crystal & space group & system & theory & remark & result \\
\hline
rhombohedral Na$_6$PBi & R-3m & - & PBE+D3(BJ) & doubtful: so small a gap may close between the k-points & calculated band gap 0.03 eV \\
rhombohedral La$_4$Y$_2$O$_9$ & R3 & (0001) plane strained biaxially by +1%, remaining dimensions unchanged & MACE-MPA-0 (machine-learned potential) & - & lowest optical phonon at the zone centre (negative if imaginary) 71.29 cm⁻¹ \\
Sc2YN3 & Immm & - & PBE & doubtful & lowest optical phonon at the zone centre (negative if imaginary) 105.5 cm⁻¹ \\
monoclinic SnSi$_7$C$_8$ & Pm & sheared by +4.5% between the [010] and [001] axes & PBE & without LO-TO splitting & highest zone-center phonon frequency 896 cm-1 \\